Computed values

Compound, Space group, Method, Remark, Energy of mixing from MgZnSnO4 and MgZnGeO4 in the Imma structure [meV/atom]
ordered MgZnSn0.5Ge0.5O4, "C2/m, #12", HSE06 hybrid DFT, doubtful: it includes the strain energy of another functional's geometry, 10.40